Simulation summary

A neutral vacant Cd site (Va$_{Cd}$) (site 4 of 4) in Hg$_{2}$Cd$_{4}$Se$_{5}$Te [#8] (36-atom cell) was studied in r2SCAN, where its average outward movement of the atoms coordinating the defect site equals -0.153 Å and its maximum change in position of a host atom equals 0.239 Å.
InSc$_{2}$YN$_{4}$(110) [#74] (11.5 Å film) was studied in mBEEF, where its valence band maximum below the vacuum level equals 3.98 eV.
A free-standing 2D crystal of ordered Sb$_{2}$SSe$_{0.5}$Te$_{1.5}$ [#8] (1 layer) was studied in HISS+SOC (remark: doubtful), where its CBM depth below vacuum equals 5.14 eV.
Within PBEsol, Ag2PbMnCl6 [R-3] is found to have a net magnetization of 0.50 μB per atom.
Within LDA, a Ge-on-C substitution (Ge$_{C}$) (5-fold site) in Mg$_{2}$C$_{3}$ [#12] (1 in 24) (remark: doubtful: it includes the strain energy of another functional's geometry) is found to have an energy of substitution of 1.71 eV.
InAuCa(100) [#62] (10.9 Å film) was studied in WC (remark: doubtful: it includes the strain energy of another functional's geometry), where its surface energy γ equals 1.06 J/m².
Within PBEsol, NbNi5 [F-43m] is found to have a polycrystalline Poisson's ratio ν (Hill average) of 0.291.
Within MACE-MPA-0 (machine-learned potential), NiCoPd$_{2}$Sb$_{8}$ [#2] is found to have a bulk modulus B of 86 GPa.
Within PBEsol, the (001) surface of MnGaSn [I4/mmm] (6.1 Å film) (remark: doubtful) is found to have a N(E) within ~0.2 eV of E$_{F}$ of 0.920 states/eV per atom and a DOS spin polarization near E$_{F}$ of 4.27 %.
ordered Mg$_{0.2}$Cd$_{0.4}$Hg$_{0.4}$Te(010) [#44] (9.2 Å film) was studied in SCAN+rVV10, where its CBM depth below vacuum equals 4.15 eV.
Within r2SCAN, MgYRh2SnSi [C2/m] is found to have a N(E) within ~0.4 eV of E$_{F}$ of 0.434 states/eV per atom and an E$_{mix}$ (ref. MgYRh$_{2}$Sn$_{2}$ and MgYRh$_{2}$Si$_{2}$, both P$\bar{3}$m1) of -15.33 meV per atom.
Within BEEF-vdW, a Hf-on-Zr substitution (Hf$_{Zr}$) in BiZrSc [#139] (1 in 10) is found to have a N(E) within ~0.4 eV of E$_{F}$ of 0.987 states/eV per atom.
MoZr$_{2}$HfC$_{4}$(11$\bar{2}$0) [#160] (8.1 Å film) was studied in BLYP (remark: doubtful: it includes the strain energy of another functional's geometry), where its surface energy γ equals 2.57 J/m².
A neutral Te interstitial in BeHg6Te7 [R3] (28-atom cell) was studied in r2SCAN, where its maximum change in position of a host atom equals 1.631 Å.
Within HSE06, a neutral vacant Zn site (Va$_{Zn}$) (8-fold site) in Zn$_{4}$Mg$_{6}$Ba [#187] (33-atom cell, from the pure elements) (remark: doubtful: it includes the strain energy of another functional's geometry) is found to have a formation energy E$_{f}$ of 1.07 eV.
Within r2SCAN, the (10-10) surface of Ru4Pt [P63/mmc] (9.4 Å film) is found to have a N(E) within ~0.2 eV of E$_{F}$ of 1.231 states/eV per atom.